free pair of neutral potassium and molybdenum atoms, lowest electronic state found, unrestricted calculation | scalar-relativistic r²SCAN | net number of unpaired spins (1.2 Å apart): 3 | net number of unpaired spins (1.3 Å apart): 3 | net number of unpaired spins (1.4 Å apart): 3 | net number of unpaired spins (1.5 Å apart): 3 | net number of unpaired spins (1.6 Å apart): 3 | net number of unpaired spins (1.8 Å apart): 5
free pair of neutral helium and beryllium atoms, lowest electronic state found, unrestricted calculation | scalar-relativistic CCSD(T) (remark: unlike r2SCAN's) | net number of unpaired spins (0.125 Å apart): 0.00 | net number of unpaired spins (0.6 Å apart): 0.00 | net number of unpaired spins (0.7 Å apart): 0.00 | net number of unpaired spins (0.8 Å apart): 0.00 | net number of unpaired spins (0.9 Å apart): 0.00